Within PET-OMat-S (machine-learned potential), AuPdCa2 in #225 is found to have a volume of 23.3 Å³ per atom.
Al3CuPd2 in #164 was studied in EAM (force field), where its volume equals 15.5 Å³ per atom.
Within HSE06, V2LaSi2C in #123 is found to have a volume of 15.2 Å³ per atom.
ordered Hg0.5Zn0.5Se0.5Te0.5 in #24 (at 8 GPa) was studied in PBEsol, where its volume equals 24.9 Å³ per atom.
ordered Sc0.25In0.25Al0.5N in #115 (at 7.5 GPa) was studied in PBEsol, where its volume equals 12.0 Å³ per atom.
Within r²SCAN, Ga2Zn3Se6 in #146 (uniaxial strain ε = -1% along [0001]) is found to have a volume of 23.8 Å³ per atom.
Ti2WTaC4 in #25 was studied in r²SCAN, where its volume equals 10.9 Å³ per atom.
Mg2Zn2S3Te in P3m1 was studied in r²SCAN, where its volume equals 23.4 Å³ per atom.
Within PBEsol, cubic MoBaO3 is found to have a volume of 12.9 Å³ per atom.
YIn2GaN4 in P3m1 was studied in r²SCAN, where its volume equals 15.2 Å³ per atom.
Cd5MgS4Te2 in #8 was studied in SevenNet-0 (machine-learned potential), where its volume equals 28.7 Å³ per atom.
ordered CuAlSe0.5S0.5Te in #5 (uniaxial strain ε = +3% along [010]) was studied in r²SCAN, where its volume equals 23.7 Å³ per atom.